Simulation summary

| Formula | Symmetry | System | Functional | Remark | Result |
|---|---|---|---|---|---|
| a-InZnO (In:Zn = 1:1) | - | O atom (bonded to 2 In and 1 Zn; to 3 In and 1 Zn without the defect; 3.70 Å from the defect) at an O vacancy with one H 3.6 Å away (charge -1; as H on metal; the missing O was bonded to 1 In and 3 Zn; the metals nearest to the vacant site are In at 2.0 Å, Zn at 2.1 Å, In at 2.4 Å, In at 2.6 Å and Zn at 3.1 Å) | HSE06 on r2SCAN geometries | such values missed their lab check; a learned potential made the glass; it may ionize in a larger cell; metals trap two of the electrons, and in HSE06 such forms are almost never as stable as charge +1; the sign means little, as η is near 1 | C_Q(¹⁷O) 4.66 MHz |
| amorphous ZrO2 | - | reaction Zr-O + HBr → Zr-Br + H-O of one molecule with one Zr-O bond, at one 2.18 Å bond picked as typical, with the attacked Zr bonded to 7 O, and the leaving O to 3 Zr at angles of 102° and 103° to the bond | transition-state theory on r2SCAN+rVV10 | not checked against measurements; a learned potential made the glass; other bonds change too; the search is unsure in glasses with a metal; the attacked bond doesn't fully break; no tunnelling or back reaction | log10(k/s⁻¹) at 400 °C, with the molecule already next to the bond 11.7; log10 per-bond rate (s⁻¹, equilibrated with 1 bar of gas, 400 °C) -27.8; log10(k/s⁻¹) at 900 °C, with the molecule already next to the bond 12.1; log10 per-bond rate (s⁻¹, equilibrated with 1 bar of gas, 900 °C) -14.0 |
| amorphous In-Ga-Zn oxide (In:Ga:Zn = 4:1:1) | - | O atom (neighbours In at 2.04 Å (which has 6 O), In at 2.07 Å (5 O), In at 2.18 Å (6 O)), defect-free, quenched sample 6, 1 eV broadening, energy scale calibrated to ZnO's measured peak | r2SCAN with half a core hole | not checked against measurements; a learned potential made the glass | O K-edge absorption intensity at the top of peak 1 of 2 (as a cross section) 1.30 Mb; absolute height of the 2nd of 2 peaks in the oxygen K-edge absorption spectrum 0.99 Mb |
| Ge DB backed by three Ge atoms near the Ge(001)/HfO$_2$ interface | - | 0.7 Å into the Ge from interface 2, the lower (001) face of Ge against HfO2, total charge 0, reaction: among the atoms of Ge• + HCl, a step that breaks Ge-Ge, Hf-O and O-H and forms Ge-H and Hf-Cl | HISS | one path at one site in one model; an end point may not be fully relaxed; the path dips below its end; the products have a lower arrangement; not checked against measurements | reaction energy 2.09 eV |
| Zr substituting for Nb in amorphous NbN | - | average over sites | RPBE on r2SCAN geometries | not checked against measurements; a learned potential made the glass | formation energy of the substitutional atom, bulk Zr and Nb references -1.00 eV |
| Pt-doped (11-21)[1-100] symmetric tilt GB in hcp Ru | - | solute concentration at the boundary of 1 atom/0.84 nm² | r²SCAN | this method missed its lab check | lowest segregation energy, referenced to a substitutional site in bulk Ru (negative values favour segregation) -0.15 eV |
| rutile (TiO$_2$) | - | Mg dopant on a Ti site next to a F dopant on an O site, charge 0, spin 1/2, about C1 symmetry, nucleus: O with 1 Mg at 2.06 Å and 2 Ti at 2.06 to 2.11 Å, with the most spin | HSE06 | this charge is never the stable one | p-orbital spin population in the atom's PAW sphere 0.702 electrons |
| rhombohedral InGaZnO$_4$ (R3m) with P substituting for 11.1% of the Ga (1.4×10²¹ dopants per cm³) | - | layered Ga/Zn ordering, periodically repeated neutral impurities of C$_s$ symmetry, r2SCAN lattice of the pure host crystal, spin-orbit coupling not included | r²SCAN | not checked against measurements; another form is close in energy, and other methods may prefer it | Ω$_{cell}$ × rms electron–dopant matrix element M$_{kk}$′ for k and k′ 0.73 Å⁻¹ apart at 1.51 eV from the band edge 7 eV Å³ |
| a-InGaO (In:Ga = 1:2) | - | O atom (neighbours Ga at 1.93 Å (which has 5 O), Ga at 2.04 Å (5 O), In at 2.28 Å (6 O), In at 2.32 Å (6 O)), pristine, quenched model 4 | LAK ΔSCF on r2SCAN geometries | not checked against measurements; a learned potential made the glass | O 1s XPS binding energy shift vs. the mean over O atoms in the defect-free film 0.41 eV |
| free-standing Hf$_{0.5}$Zr$_{0.5}$O$_2$ slab (parent phase: polar orthorhombic Pca21, orientation: (001), cation layers: 6) | - | P along c, Hf and Zr in alternate planes, 1×2 periodicity, 2 OH⁻ on the positive polar surface and 2 H⁺ on the negative polar surface, doping 2 Ga_Hf and 1 V_O per 53 Å², dopant sites in the central layers | r2SCAN+rVV10 | not checked against measurements; the doped film is only metastable; includes a lasting rearrangement of the host; sensitive to the arrangement of H; the k-mesh can miss a band edge | ionization potential (IP) on the positive-polarization side 6.84 eV; E$_{vac}$ − E$_{VBM}$ at the negative polar surface 7.00 eV; P+ surface electron affinity 2.75 eV; EA of the negatively polarized surface 2.90 eV; calculated band gap E$_g$ (counting any surface states) 4.1 eV |
| bare Re(0001) | - | ordered monolayer of the thiol C8H18S (R-SH → RS* + ½ H2, R = octyl), 5.08 molecules per nm², 1 per cell | r2SCAN+rVV10 on rev-vdW-DF2 geometries | this kind of calculation missed its lab check; such changes were mostly too negative | work-function modification Δϕ due to the coating -1.77 eV |
| amorphous LaAlO$_3$ network | - | one Kr atom | r2SCAN on r2SCAN+rVV10 geometries | not checked against measurements; a learned potential made the glass; in some cells a lower path may be missing, or the energy may include a settling of the glass, or what the saddle joins is unconfirmed, or the barrier is only a lower bound for its path, or counted from a lower form of the glass | median migration energy E$_m$ of 5 model cells (deepest site to the peak of the lowest-barrier path across the glass) 2.97 eV |
| SiH$_2$Cl on Ni/Si-terminated NiSi(111) with 6.9 preadsorbed Cl atoms/nm² | - | simulation cell of 1.16 nm² in the surface plane | rev-vdW-DF2 | - | q$_{Bader}$(ads) 0.09 e; adsorption-induced work function change -0.07 eV; harmonic ν$_{max}$ of the adsorbate 2188 cm⁻¹ |
| gas-phase reaction CpRh(C4H6) + HCl → Rh(CH$_2$CHCHCH$_2$)Cl + C5H6 | - | - | ωB97M-V//ωB97X-D3(BJ) | this method missed its lab check on transition metals' reaction enthalpies | enthalpy change from reactants to products at 298 K 97.8 kJ mol⁻¹; ΔG$_r$ at 1 bar and 100 °C 81.5 kJ mol⁻¹; ΔG$_r$ at 1 bar and 200 °C 77.6 kJ mol⁻¹; ΔG$_r$ at 1 bar and 300 °C 73.9 kJ mol⁻¹; ΔG$_r$ at 1 bar and 400 °C 70.4 kJ mol⁻¹ |
| α-cristobalite SiO$_2$(101) at a single-silanol coverage of 4.9 groups/nm² | - | etch step (*O)SiF2(CH3) + HF(g) + NH3(g) → *OH + NH3(g) + SiF3(CH3)(g) (HF breaking the last Si-O back bond, with NH3 as the proton's relay), periodic slab with a lateral area of 1.63 nm² | HSE06-D3(BJ)//r2SCAN+rVV10 | r2SCAN+rVV10 missed its lab check on barriers; a barrierless path may exist; a higher saddle may lie on the way; the saddle covers only a later part of the step; the saddle covers only part of the step | backward barrier from the surface-bound products 0.18 eV |
| NH/TiN(111) (1 ML, bulk-continuation N sites) | - | C atom (in C4H10AlO; bonded to H, O and 2 C) of the adsorbed product of the step N-H* + AlMe2(OiPr) → N-AlMe(OiPr)* + CH4, surface concentration Γ = 1.08 nm⁻² | r2SCAN on r2SCAN+rVV10 geometries | an idealized termination; the product may have lower forms; the hole is probably overscreened in this small cell | C Bader charge (core-hole state, incl. hole charge) -0.49 e; Bader electrons gained by the adsorbate upon core-hole creation (overestimates the charge transfer) 0.42 |
| product complex of the gas-phase abstraction Ti(N(CH3)2)2Cl2 + O → Ti(CH3NCH2)(N(CH3)2)Cl2 + OH | - | S = 1 | PW6B95-D3(BJ)//ωB97X-D3(BJ) | not checked against measurements | relative enthalpy at 298 K (vs. separated reactants) -360.7 kJ mol⁻¹ |
| gaseous AlBr2I | - | name: dibromoiodoaluminium | binary-encounter-Bethe (BEB) theory on G0W0 levels//ωB97X-D3(BJ) | not checked against measurements | total electron-impact ionization cross section Q$_{ion}$(12 eV) 0.839 Å²; total electron-impact ionization cross section Q$_{ion}$(15 eV) 3.89 Å²; total electron-impact ionization cross section Q$_{ion}$(20 eV) 8.34 Å²; total electron-impact ionization cross section Q$_{ion}$(30 eV) 13.4 Å²; total electron-impact ionization cross section Q$_{ion}$(50 eV) 16.3 Å²; total electron-impact ionization cross section Q$_{ion}$(70 eV) 16.2 Å² |
| N at a subsurface interstitial site of Si-terminated tetragonal WSi$_2$(112) | - | least strongly bound atom of the N adlayer (4.8 nm⁻², 4 per cell), lowest-energy site at a depth of 2.15 to 4.3 Å, other adatoms remaining on the surface | rev-vdW-DF2 | - | N vibrational frequency (lowest of three modes, frozen lattice) 503 cm⁻¹; median of the three nitrogen vibration frequencies in the rigid-lattice approximation 605 cm⁻¹; highest of the three N normal-mode frequencies in a rigid host 724 cm⁻¹ |
| bilayer of GaSe-type GaInS2 (S-Ga-In-S from the bottom) on SnS2 in AbC AccA stacking | - | sites labeled bottom to top, uppercase for anions and lowercase for cations, strained to the same lattice parameter | optB86b-vdW | not checked against measurements | calculated band gap E$_g$ 0.9 eV |
| B1 PbS | - | Mo at an interstitial site | HSE06 | a lower state may be missing; this method missed its lab check on levels | zero-phonon line for electron capture in charge state +4 0.48 eV; relaxation energy E$_{rel}$ (electron capture, initial charge +4) 0.47 eV; average phonon energy for electron capture in charge state +4 26 meV; Huang–Rhys factor S (lower bound, electron capture, q = +4) 18.3; classical barrier for nonradiative electron capture in the +4 charge state 0.00 eV |
| hexagonal La$_2$O$_3$ | P-3m1 | Si dopant on a La site next to a F dopant on an O site, charge 0, at a 4-fold site of O, C1 but nearly Cs symmetry, local vibrational mode: the highest of 2 | HSE06 at r2SCAN's lattice | its lab check passed, but had no case like this | harmonic frequency 682 cm⁻¹ |
| a-GaZnO (Ga:Zn = 5:1) | - | O atom (bonded to 2 Ga and 1 Zn at 1.83 to 2.01 Å), pristine, quenched model 8 | HSE06 on r2SCAN geometries | such values missed their lab check; a learned potential made the glass | C_Q(¹⁷O) 3.09 MHz |
| a single Ni adatom on Rh(111) | - | - | PBEsol | the same calculation in r2SCAN+rVV10 missed its lab check on metal adatoms | adatom adsorption energy E$_{ads}$ (gas-phase atom as zero, negative if bound) -4.295 eV |